First-principles data

Within HSE06 hybrid DFT, a sheet of Mo2Te3S is found to have a computed lowest direct bandgap of 1.667 eV.